DFT results

When AlNO4 (Cm) is calculated with r²SCAN+rVV10, the mass per unit volume is 2.55 g cm⁻³, the energy relative to the most stable decomposition products is 67 meV atom⁻¹, the cohesive energy per atom is 4.78 eV atom⁻¹ and the DOS at the Fermi level is 0.25 per eV per atom.
We ran r2SCAN on MnP-type iridium monosilicide and found that its mass per unit volume is 12.95 g cm⁻³, its cohesive energy per atom is 6.63 eV atom⁻¹ and its DOS at the Fermi level is 0.347 per eV per atom. In experiments on it, the density is 13.1 g/cm³.
When VPdSi (Pnma) is calculated with r2SCAN, the mass per unit volume is 7.21 g cm⁻³, the energy relative to the most stable decomposition products is 56 meV atom⁻¹, the cohesive energy per atom is 5.06 eV atom⁻¹ and the DOS at the Fermi level is 0.10 per eV per atom.
When Er2Fe14Co3 (R-3m) is calculated with r2SCAN, the mass per unit volume is 8.41 g cm⁻³, the energy relative to the most stable decomposition products is 34 meV atom⁻¹ and the DOS at the Fermi level is 0.48 per eV per atom.